We ran r2SCAN+rVV10 on CrFeNi6 [P4/mmm] and found that its density of states within about 0.4 eV of the Fermi energy is 0.849 states/eV per atom, its spin polarisation in the vicinity of the Fermi level is 13.35 % and its highest spin moment of any atom is 3.198 μB.